Computed values

According to optPBE-vdW, TaZrN [P4/nmm] has a formation energy of -0.79 eV per atom. According to PET-MAD-S 1.6 (machine-learned potential), Mg2CdHg2Te5 [R3m, #160] has a formation energy of -0.64 eV per atom. According to AM05, LiScAuAl [F-43m, #216] has a formation energy of -0.66 eV per atom. According to DFT-HSE06, CdZn4Te5 [P3m1, #156] (remark: doubtful: it includes the strain energy of another functional's geometry) has a formation energy of -0.59 eV per atom. According to LAK, Ga2S2Te [R3m, #160] (remark: doubtful: it includes the strain energy of another functional's geometry) has a formation energy of -0.40 eV per atom. At the DFT-HSE06 level, Ag2In2TeSe3 [C2, #5] shows a formation energy of -0.51 eV per atom. According to DFT-PBEsol, Mg2Sc6Fe3Co [I4mm, #107] has a formation energy of -0.16 eV per atom. According to r2SCAN+rVV10, LaZnAl [Ima2] (remark: doubtful: it includes the strain energy of another functional's geometry) has a formation energy of -0.47 eV per atom. According to DFT-r2SCAN, MgAg2SnS4 [I-42m, #121] has a formation energy of -0.67 eV per atom. According to MACE-MPA-0 (machine-learned potential), iron monosilicide [P6/mmm, #191] has a formation energy of -0.29 eV per atom. In experiments on FeSi (P213), the formation enthalpy is -78.5 kJ/mol (298 K). At the DFT-HSE06 level, IrAlF6 [R-3, #148] shows a formation energy of -2.59 eV per atom. According to N12, CsTl2TaO4 [Cm, #8] has a formation energy of -1.80 eV per atom. At the GAM level, Be2CuGaTe4 [I-42m, #121] (remark: doubtful: it includes the strain energy of another functional's geometry) shows a formation energy of 0.02 eV per atom. According to DFT-PBEsol, SrAl2HfO6 [R3, #146] has a formation energy of -3.16 eV per atom. According to PET-OMat-S (machine-learned potential), Rb4Au4Se2TeS [Imm2, #44] has a formation energy of -0.75 eV per atom. According to DFT-PBEsol, barium antimonate [P4/mmm, #123] has a formation energy of -1.68 eV per atom. According to MS-PBEl, Li2Nb2Se3Te [P3m1, #156] has a formation energy of -0.98 eV per atom. At the GAM level, CaMgZn2Al2 [P-3m1, #164] (remark: doubtful: it relaxed to a cell whose proportions differ from the given one's by over 8%) shows a formation energy of 0.13 eV per atom. At the DFT-PBEsol level, AuAgF6 [P312, #149] shows a formation energy of -1.05 eV per atom. According to vdW-DF2, Mg6S5Te [Cm] (remark: doubtful: it includes the strain energy of another functional's geometry) has a formation energy of -1.61 eV per atom. According to DFT-HSE06, Ir5Pt3 [P4/mmm, #123] has a formation energy of 0.08 eV per atom. According to DFT-PBEsol, Ag3NbSeTe3 [R3m, #160] has a formation energy of -0.16 eV per atom. At the AM05 level, Tl2PdF3Br [Amm2, #38] shows a formation energy of -1.25 eV per atom. At the DFT-HSE06 level, TiV2Cu [F-43m, #216] (remark: doubtful: it includes the strain energy of another functional's geometry) shows a formation energy of 0.19 eV per atom.